| formula | symmetry | case | theory | remark | average electron effective mass [mₑ] | experiment |
|---|---|---|---|---|---|---|
| In2GaAl3P6 | Cm | - | LDA | doubtful | 0.20 | - |
| BaSnS2 | P21/c | +2% uniaxial strain along [010], other dimensions held | r2SCAN+rVV10 | - | 0.63 | - |
| K2InBO4 | F-43m | - | r2SCAN+SOC | - | 0.41 | - |
| KLaTi₂O₆ | P4/mmm | shear strain of +3.6% between the [100] and [001] directions | GGA-PBEsol | - | 0.60 | - |
| BaSr2Hf3O9 | P-3m1 | - | GGA-PBEsol | - | 0.48 | - |
| ordered Hf₀.₅Ti₀.₅O₂ | P-3m1 | lattice fixed to that of HfSiO₄ | GGA-PBEsol | - | 1.01 | - |
| Cd₃ZnTe₂Se₂ | Amm2 | under uniaxial strain of -2.4% in the [001] direction | vdW-DF-cx | - | 0.07 | - |
| h-boron nitride | - | biaxially strained by +1% in the (0001) plane | rev-vdW-DF2 | - | 0.52 | - |
| hafnium(IV) silicate | I4₁/amd | under uniaxial strain of +1.2% in the [100] direction | optB88-vdW | doubtful | 3.38 | - |
| cubic perovskite lead(II) titanate | - | at 4 gigapascals | WC | doubtful | 0.64 | - |
| LiAsZr2O6 | P4/mmm | - | AM05 | - | 0.42 | - |
| CdI2-type magnesium diiodide | - | +2.4% biaxial (0001) strain at constant perpendicular cell length | PBE+D3(BJ) | - | 0.50 | - |
| ZrSiC₂ | P3m1 | P3m1 site ordering, fraction of unlike pairs = 38% | GGA-PBE | doubtful | 0.79 | - |
| InGa3N4 | P-6m2 | on the lattice of InAl3N4 | GGA-PBE | - | 0.16 | - |
| LaLuAl₂O₆ | Imm2 | biaxially strained by -1% in the (100) plane | GGA-PBEsol | - | 0.81 | - |
| ZnSc₂O₄ spinel | - | - | revPBE | - | 0.45 | - |
| ordered W₀.₇₅Mo₀.₂₅Se₂ | P-6m2 | biaxially strained by -1% in the (0001) plane | GGA-PBEsol | - | 0.44 | - |
| Sc₄Ga₃BN₈ | Pm | at 3 gigapascals | GGA-PBE | - | 0.35 | - |
| Bi₂Se₂ICl | Pmn2₁ | - | r2SCAN+D3(BJ) | - | 0.35 | - |
| ordered Hf₀.₇₅Zr₀.₂₅O₂ | P-4m2 | at 12 gigapascals | GGA-PBE | - | 0.94 | - |
| PbAs₂S₄ | Pnma | at 1.5 gigapascals | mBJ | - | 0.33 | - |
| CdSn₅S₆ | Pm | biaxially strained by -0.75% in the (010) plane | LDA | - | 0.40 | - |
| tetragonal perovskite strontium zirconium trioxide | - | - | LDA | - | 0.68 | - |
| dialuminum triselenide | R3 | biaxially strained by +2.25% in the (0001) plane | GGA-PBEsol | - | 0.17 | - |
| titanium orthosilicate | P2 | at 5 gigapascals | optB88-vdW | doubtful | 3.53 | - |
| ordered Sn₀.₅Si₀.₅O₂ | C2 | at 4 gigapascals | optB88-vdW | - | 0.53 | - |
| HfGe₅N₈ | I-4 | - | GGA-PBE | - | 0.20 | - |
| lead zirconate titanate 50/50 | R3m | +1% biaxial (0001) strain at constant perpendicular cell length | LDA | doubtful | 1.37 | - |
| 14H-SiC | P3m1 | +1.5% biaxial strain in the (10-10) plane | GGA-PBE | - | 0.47 | unstrained SiC (α, wurtzite, P63mc): electron mass 0.6 m_e |
| cubic lead hafnium oxide | Pm-3m | - | rSCAN | - | 0.29 | - |
| ordered In₀.₅Al₀.₅N | Cm | under uniaxial strain of +2.4% in the [010] direction | r²SCAN | - | 0.19 | - |
| BaPbSn₂O₆ | P4/mmm | - | mBJ | - | 0.30 | - |